Q: What does DFT (r2SCAN) give for a (11-20)-oriented Ca2AsI surface (No. 166) (8.7 Å thick film)?
A: The calculated energy band gap is 1.76 eV.

Task: estimate the rev-vdW-DF2 result for a (11-20)-oriented Ca2MgO3 surface (No. 164) (9.7 Å thick film).
Answer: IP 4.15 eV

Task: estimate the DFT (PBEsol) result for a (11-20)-oriented AlB2-type ScZn2 surface (6.4 Å thick film).
Answer: calculated energy band gap 0.00 eV

Experiment gives Mn2GeS4 (orthorhombic, Pnma) an ordered moment of 4.7 μB (for Mn, 4.2 K).
Q: What does BLYP give for Mn2GeS4 (No. 141)?
A: The electronic density of states near the Fermi level (within about 0.4 eV) is 0.677 states/eV per atom, the spin polarization P close to the Fermi level is -47.24 % and the maximum local spin moment is 1.729 μB.

Task: estimate the optPBE-vdW result for SrCuIn3 (I4mm) (remark: doubtful: it includes the strain energy of another functional's geometry).
Answer: formation energy per atom -0.29 eV atom⁻¹

Task: estimate the DFT (r2SCAN) result for Te substituting for Sn in LiNbO3-type ZnSnO3 (R3c) (1 in 8).
Answer: ΔE_sub 3.50 eV

Q: What does DFT (LDA) give for a (101)-oriented slab of BaRu2As2 (around 8 Å in thickness, indices relative to the ordered structure's axes, outermost As exchanged for Bi)?
A: The vacuum work function is 4.39 eV.

Q: What does PET-MAD-S 1.6+D3(BJ) (machine-learned potential) give for CsRb2Ag3As2 (No. 166)?
A: The Hill-averaged shear modulus G_H is 11.32 GPa, the VRH Young's modulus is 29.57 GPa, the elastic stiffness constant C11 is 39.35 GPa, the elastic stiffness constant C12 is 15.33 GPa, the elastic stiffness constant C13 is 18.64 GPa and the elastic stiffness constant C33 is 45.57 GPa.